Computed values

Crystal & Space group & Method & Enthalpy of formation [eV per atom] \\
\hline
Sc4Rh3Ga & P4/mmm & r2SCAN & -0.97 \\
Ti4Ga2CO & P-3m1 & r2SCAN & -1.21 \\
Cr(Se$_2$O$_5$)(SeO$_4$) & Cc, #9 & r2SCAN & -0.94 \\
La$_2$Au$_3$In$_5$ & Cmc2$_1$, #36 & r2SCAN & -0.68 \\
Ti$_2$Te$_3$ & P-1, #2 & r²SCAN+rVV10 & -0.87 \\
C19H16FeOS & P1 & r²SCAN+rVV10 & -0.01 \\
Na$_2$MgCoF$_7$ & Imma, #74 & r²SCAN+U & -2.95 \\
ZrTaCo2 & P21/m & r2SCAN & -0.18 \\